DFT-r2SCAN run on YAg3P2S8 (space group C2/c) finished: mean longitudinal polar phonon = 22 meV
DFT-r2SCAN run on Be2SeS (space group P-4m2, No. 115) finished: mean longitudinal polar phonon = 77 meV
r2SCAN+rVV10 and r2SCAN run on BaCaMgBi2 (space group Cmc21, No. 36) finished: mean longitudinal polar phonon = 17 meV
r2SCAN+rVV10 and r2SCAN run on 3R-WS2 (space group R3m) finished: mean longitudinal polar phonon = 47 meV
r2SCAN+rVV10 and r2SCAN run on Tl6SBr4 (space group P4/mnc, No. 128) finished: mean longitudinal polar phonon = 17 meV
DFT-r2SCAN run on RhPS (space group P213, No. 198) finished: mean longitudinal polar phonon = 48 meV
DFT-r2SCAN run on PrBi2O4Cl (space group P4/mmm, No. 123) finished: mean longitudinal polar phonon = 45 meV
DFT-r2SCAN run on Ba2Ag2SeSF2 (space group P4mm, No. 99) finished: mean longitudinal polar phonon = 28 meV